Computed values

Within OFR2, Nᵢ⁰ in Cu2 Mg1 Rh1 (P4/mmm) (32-atom cell, from the pure elements) (remark: doubtful: it includes the strain energy of another functional's geometry) is found to have an E_f of 0.1 eV. Within r²SCAN, Mo_{Ta} in Ni3 Ta1 (P6₃/mmc) (1 in 6) is found to have a lattice parameter along the a axis of 5.074 Å, a length of lattice vector c of 4.274 Å, a ⟨dNN⟩ (dopant site, 12-fold coordination) of 2.555 Å and a relative change in volume per atom of -0.542 %. Mg5PdAg4 (P4/mmm) was studied in r²SCAN, where its DOS near EF (about ±0.2 eV) equals 0.298 states/eV per atom. HfZrTi2As2 (I4mm) was studied in HSE06 (remark: doubtful: it includes the strain energy of another functional's geometry), where its formation enthalpy equals -1.1 eV atom⁻¹. a (112̄0)-oriented Cs1 F6 Hg1 Li1 surface (P312) (10.9 Å film) was studied in MS-PBEl (remark: doubtful: the cells may differ in a second way, such as a distortion that only some of them made, so their differences needn't come from the stated change), where its E_vac − E_CBM equals 7.3 eV. Within LDA, a (110)-oriented Nb2 Rh3 Zn1 surface (P4/mmm) (8.1 Å film) is found to have a DOS near EF (about ±0.2 eV) of 0.882 states/eV per atom. S_{Se}⁰ (site 2 of 2) in In3 S1 Se2 (C2/m) (36-atom cell, from the pure elements) was studied in rev-vdW-DF2 (remark: doubtful: it includes the strain energy of another functional's geometry), where its E_f equals -0.3 eV. A 2D sheet of Bi1 Sb1 Te3 (Pmn2₁) (1 layer) was studied in r²SCAN+D3(BJ), where its average nearest-neighbor distance equals 2.934 Å, its distance between the outermost atomic planes equals 6.609 Å, its lattice parameter along the a axis equals 4.308 Å and its cell parameter along the b axis equals 10.71 Å. Within LDA, In_{Sn} (site 2 of 2) in S8 Sn2 Ta1 Zr1 (P2/m) (1 in 4) (remark: doubtful: the average over energy may be far from the value at the Fermi level itself, and can even change the other way) is found to have a DOS near EF (about ±0.4 eV) of 0.368 states/eV per atom. ordered Mg₁.₅Cd₀.₅Cu₃Si (P3m1) was studied in TM (remark: doubtful: it includes the strain energy of another functional's geometry), where its formation enthalpy equals -0.2 eV atom⁻¹. Within PBEsol+DMFT, C1 Cr1 N4 Ti4 (R3m) is found to have a largest local d moment surviving at long times in the paramagnet of 2.452 Bohr magnetons and a largest instantaneous d-shell magnetic moment of 2.784 Bohr magnetons. a (112̄0)-oriented Cl6 Mn2 Pb1 surface (P3̄1m) (6.4 Å film) was studied in HISS, where its total magnetic moment per atom equals 1.1 μB/atom. The (100) surface of LaMnFeSi2 (I-4m2) (5.9 Å film) was studied in HSE06, where its vacuum work function equals 3.7 eV. V_{Sn}⁰ in Li1 Rh1 Sn1 Zr1 (F4̄3m) (32-atom cell, from the pure elements) was studied in rVV10 (remark: doubtful: it includes the strain energy of another functional's geometry), where its E_f equals 4.2 eV. Na_{Li} in K2 Li2 O4 Rh1 (C2/m) (25% Na) was studied in PBE0 (remark: doubtful), where its calculated widest DOS gap near the Fermi level EF equals 2.435 eV. Oᵢ⁰ in stillwellite-type lead borophosphate (24-atom cell) was studied in r²SCAN, where its maximum host-atom displacement equals 0.740 Å.